{"formula": "Cl absorbed interstitially just under the (110) surface of Rh", "case": "1.6 Cl nm⁻², minimum-energy site for 2.15 Å ≤ depth ≤ 4.3 Å", "xc": "rev-vdW-DF2", "remark": "metastable, as a structure with a displaced host atom lies over 1 eV lower", "maximum host-atom displacement [angstrom]": 0.41, "energy cost of distorting the host lattice [eV]": 2.92}
{"formula": "reaction HCOOH* → HCO* + OH* on Ru(0001) precovered with 1.9 (MeCp) per nm²", "case": "simulation cell of 1.59 nm² in the surface plane", "xc": "harmonic transition-state theory on optB88-vdW//rev-vdW-DF2", "remark": "the same calculation in rev-vdW-DF2 missed its lab check on clean surfaces' barriers; any barrier to entering the layer is left out", "log10 of the reactive sticking coefficient at 300 °C, neglecting site blocking by the layer": -0.1}
{"formula": "amorphous Ga-Zn mixed oxide with a molar Ga-to-Zn ratio of 1:1", "case": "Ga atom (neighbours O at 1.86, 1.88 and 1.89 Å; H at 1.56 Å; nearest metal Ga at 3.03 Å; 1.56 Å from the defect) at an O vacancy holding one H (charge -1; as H on metal; the missing O was bonded to 2 Ga and 1 Zn; nearest metals Ga at 1.7 Å, Ga at 2.0 Å, Zn at 2.2 Å, Ga at 3.6 Å and Ga at 3.6 Å)", "xc": "LAK ΔSCF on r²SCAN geometries", "remark": "not checked against measurements; a learned potential made the glass; metals trap two of the electrons; without the cell's charged background, about 0.2 eV higher per unit of positive charge", "core-electron binding energy shift ΔCEBE of Ga 2p from the Ga mean in the defect-free film [eV]": -0.19}
{"formula": "InAlP₂:Sn (P-4m2, 12.5% of In sites, [Sn] = 1.4×10²¹ cm⁻³)", "case": "periodically doped ordered alloy, neutral impurities, r2SCAN cell parameters from before doping, excluding SOC", "xc": "r2SCAN", "remark": "the same calculation in HSE06 missed its lab check", "m_opt,∥c (undoped host, RBA, matched electron concentration) [m_0]": 0.370, "Drude effective mass transverse to the c axis of the dopant-free host with the same number of electrons in rigid bands [m_0]": 0.497}
{"formula": "ordinary Si-Si bond with an additional oxygen atom close to the interface between SiO₂ and Si₀.₅Ge₀.₅(001) coherently strained to Si", "case": "Si₀.₅Ge₀.₅ side of interface 1, d = 1.6 Å", "xc": "HISS", "remark": "one site in one model; not checked against measurements", "energy of reaction for passivation, with the atomic chemical potential fixed by O₂ molecules and EF at the centre of the Si₀.₅Ge₀.₅ band gap (negative if energy is released) [eV]": -4.69, "passivation reaction energy (negative if exothermic) from H2O, releasing H2 (Fermi level at mid-gap of Si0.5Ge0.5) [eV]": -1.93}
{"formula": "P21/c monoclinic phase of HfO₂ with Al dopants at 12.5% of cation sites and charge-neutralizing O vacancies at 3.12% of sites", "case": "polar-phase (001) in-plane lattice, ε∥ = -2%, this phase in its lowest-energy epitaxial orientation, single quasirandom Hf₂₈Al₄O₆₂ supercell", "xc": "r2SCAN", "remark": "not checked against measurements; a more distorted form of the stress-free polar phase is lower", "relative energy (polar Pca2_1 film = 0) [meV per formula unit]": -73.7}
{"formula": "H-terminated Si(100)-(2×1) (one H per dimer atom)", "case": "etch step (*Si)2(*SiH)SiBr + Br2(g) → (*Si)2SiBr2 + *SiHBr (Br2 breaking the Si-Si dimer bond), periodic slab with a lateral area of 1.18 nm²", "xc": "HSE06-D3(BJ)//r²SCAN+rVV10 with a ωB97M-V cluster correction", "remark": "r2SCAN+rVV10 missed its lab check on barriers; a lower path may exist; for an etchant aimed at that atom, though a free one may go elsewhere", "energy barrier from the adsorbed reactants to the transition state [eV]": 0.90, "ETS (relative to separated reactants) [eV]": 0.50, "effective barrier (largest energy rise from an earlier to a later state along the pathway) [eV]": 0.90}
{"formula": "corundum (aluminium oxide)", "case": "nearest-neighbor La_Al–Oᵢ pair, charge +1, spin 1/2, about C1 symmetry, nucleus: La with 11 O at 2.12 to 3.04 Å, part of the defect, 2.56 Å from the atom with the most spin", "xc": "DD-PBE0 on HSE06 geometries", "remark": "the isotropic part lacks core polarization", "isotropic HFCC for lanthanum-139 [MHz]": -23.2, "axial component T of the ¹³⁹La A-tensor (A∥ = a_iso + 2T) [MHz]": -1.22}
{"formula": "amorphous In-Zn mixed oxide with a molar In-to-Zn ratio of 1:2", "case": "Zn atom (bonded to 5 O; 3.88 Å from the defect) at an O vacancy (charge 0; the missing O was bonded to 4 Zn; nearest metals Zn at 1.4 Å, Zn at 1.6 Å, Zn at 1.7 Å, Zn at 2.3 Å and Zn at 3.1 Å)", "xc": "LAK on r²SCAN geometries", "remark": "such values missed their lab check; a learned potential made the glass", "⁶⁷Zn quadrupole coupling constant (C_Q) [MHz]": -10.8}
{"formula": "amorphous In-Ga mixed oxide with a molar In-to-Ga ratio of 1:1", "case": "In atom (with a share of the trapped electrons; neighbours O at 2.11, 2.15, 2.15, 2.26 and 2.47 Å; nearest metal Ga at 3.06 Å; 2.13 Å from the defect) at an O vacancy (charge 0; the missing O was bonded to 3 In and 1 Ga; nearest metals Ga at 1.6 Å, In at 2.1 Å, In at 2.3 Å, In at 2.6 Å and In at 3.2 Å)", "xc": "r2SCAN", "remark": "not checked against measurements; a learned potential made the glass; with the core hole its sign may differ", "initial-state ΔBE(In 1s) vs. the In mean in the defect-free film [eV]": 0.23, "initial-state contribution to the In 1s binding energy shift, referenced to the same atom with no defect present [eV]": 0.12}
{"formula": "single Ta adatom on one-layer WS₂", "xc": "transition-state theory on HSE06//r²SCAN+rVV10 with r²SCAN+rVV10's prefactor", "remark": "the same calculation in r2SCAN+rVV10 missed its lab check on barriers; the adatom is metastable, as it's lower once it enters or rearranges the surface", "k_hop per path along the easiest direction (T = 25 °C) [s⁻¹]": 48, "k_hop per path along the easiest direction (T = 100 °C) [s⁻¹]": 8200, "k_hop per path along the easiest direction (T = 250 °C) [s⁻¹]": 2.8e+06, "k_hop per path along the easiest direction (T = 400 °C) [s⁻¹]": 7.3e+07}
{"formula": "amorphous In-Zn oxide (In:Zn = 5:1)", "case": "Zn atom (bonded to 4 O; 3.44 Å from the defect) at an O vacancy with one H 2.1 Å away (charge -1; as H on metal; the missing O was bonded to 3 In; the metals nearest to the vacant site are In at 1.7 Å, In at 1.8 Å, In at 2.2 Å, In at 3.6 Å and In at 3.9 Å)", "xc": "HSE06 on r²SCAN geometries", "remark": "such values missed their lab check; a learned potential made the glass; the structure isn't a minimum in HSE06; metals trap two of the electrons, and in HSE06 such forms are almost never as stable as charge +1; the sign means little, as η is near 1", "⁶⁷Zn quadrupole coupling constant (C_Q) [MHz]": -34.6}
{"formula": "single Sb adatom at a type-A step edge (square microfacet) of Pt(111)", "xc": "transition-state theory on r²SCAN+rVV10 with PBEsol's prefactor", "remark": "this method missed its lab check on barriers; the slab's magnetism may be an artefact; the prefactor is assumed, and may be tenfold off", "push-out rate per path for descending the step at 25 °C [s⁻¹]": 1500, "push-out rate per path for descending the step at 100 °C [s⁻¹]": 110000, "push-out rate per path for descending the step at 250 °C [s⁻¹]": 1.4e+07, "push-out rate per path for descending the step at 400 °C [s⁻¹]": 2e+08}
{"formula": "reaction Ir(EtCp)(CO)2* → Ir(cyclo[C(CHCH3)CHCHCHCH])(CO)2* + H* on Ir(111) precovered with 7.4 O per nm²", "case": "simulation cell of 1.61 nm² in the surface plane", "xc": "rev-vdW-DF2", "remark": "this method missed its lab check on clean surfaces' barriers", "activation energy (Ea) relative to the adsorbed reactant state [eV]": 0.93, "TS energy vs. gas-phase reactant [eV]": -1.09, "transition-state destabilization relative to the clean surface, both energies referenced to the gas (positive = less stable) [eV]": 1.98}
{"formula": "the gas-phase addition Nb((CH3)3CN)(N(CH3)2)3 + BH3 → NbH(BH2NC(CH3)3)(N(CH3)2)3", "xc": "PBE0-D3(BJ)//ωB97X-D3(BJ)", "remark": "not checked against measurements; a species has a lower, rearranged form", "ΔHr(T = 298 K) [kJ/mol]": -120.3}
{"formula": "wurtzite AlN with P on 8.33% of the anion sites", "case": "stress-free, Al48P4N44 cell, uniform polarization reversal through the layered hexagonal structure", "xc": "r²SCAN+rVV10", "remark": "this method missed its lab check; real films switch at far lower fields", "Ec,int from the path's maximum slope, forward direction [MV/cm]": 41.3, "intrinsic coercive field from the maximum slope of the switching path, backward [MV/cm]": 41.2}
{"formula": "polar orthorhombic (Pca21) HfO2 with Sc on 12.5% of the cation sites and W on 6.25% of the cation sites", "case": "stress-free, one quasi-random Hf26Sc4W2O64 cell, uniform polarization reversal through the tetragonal structure", "xc": "r2SCAN", "remark": "the same calculation in r2SCAN+rVV10 missed its lab check; the tetragonal structure is distorted; real films switch at far lower fields", "Ec,int from the path's maximum slope, forward direction [MV/cm]": 14.8, "intrinsic coercive field from the maximum slope of the switching path, backward [MV/cm]": 12.7}
{"formula": "MoSi2", "sg": "I4/mmm", "case": "Co migration by the vacancy mechanism, on Si's site, paired with a vacancy of Si", "xc": "r2SCAN", "remark": "this method missed its lab check; may not be converged with the cell's size; an upper bound", "extrinsic diffusion activation energy (fixed vacancy concentration) [eV]": 0.72}
{"formula": "Si(001) with an overlayer of Si₃N₄", "case": "Si atom (bonded to 3 Si at 2.37 to 2.43 Å; 3.6 Å from the defect's centre; 9.3 Å into the Si from the other interface) at a Si vacancy (charge -2; 9.3 Å into the Si from the interface) in a stack", "xc": "r²SCAN ΔSCF on HSE06 geometries", "remark": "atoms' shifts narrowly missed their lab check; one small model of the interface; the frozen core made Si's shifts 12% too large in test molecules; not converged with the cell's size", "Si 2p core-level shift relative to the same atom in the defect-free structure [eV]": -1.08}
{"formula": "aqueous half-reaction [TiOCl2(OH)2]²⁻ + H2O + H⁺ + e⁻ ⇌ [TiCl2(OH)3(H2O)]²⁻", "xc": "r²SCAN-D4/SMD//B3LYP-D4 with no outer waters", "remark": "the same calculation in ωB97M-V/SMD missed its lab check; the method's mean absolute error on like measurements is 0.26 V", "standard reduction potential vs. SHE [V]": -0.96}
{"formula": "magnesia", "sg": "Fm3̄m", "case": "nearest-neighbor Sc_Mg–Sc_Mg pair, charge 0, spin 1, about D2h symmetry, nucleus: O with 5 Mg at 2.06 to 2.13 Å and 1 Sc at 2.17 Å, 2.17 Å from the atom with the most spin, mean of 4 alike", "xc": "HSE06", "PAW-sphere p spin population of the atom [electrons]": 0.006}
{"formula": "bare 4H-SiC(112̄0)", "case": "surface Si atom (bonded to 3 C, and to O of the adsorbate; 0.1 Å above the adsorbate-free surface's top heavy atom) beside reacted H2O (split into OH (on Si) and H (on C)), adsorption density 0.93 nm⁻²", "xc": "HSE06 ΔSCF on r²SCAN+rVV10 geometries", "remark": "other products may be lower", "binding energy Eb of the silicon 2p3/2 level with respect to the vacuum level of the surface without adsorbates (calibrated to one measured line) [eV]": 105.35, "Si 2p3/2 core-level shift with respect to the substrate line [eV]": -0.21}
{"formula": "the reactant complex of the gas-phase ligand exchange ScCl3 + GeH4 → ScHCl2 + GeH3Cl", "case": "singlet", "xc": "PW6B95-D3(BJ)//ωB97X-D3(BJ)", "remark": "not checked against measurements", "H − H(separated reactants) at 298 K [kJ/mol]": -41.5}
{"formula": "third intermediate in the aqueous cleavage of the Si-N bond of Si(NH2)(OH)2-N(SiH3)2 (a cluster model of silicon nitride) by HO2⁻ (keeping its O-O bond)", "case": "3 further explicit waters, etchant at 1 mol/L, associative path; at this point: adduct", "xc": "B3LYP-D4/C-PCM", "Si–N distance to the leaving group [angstrom]": 1.854}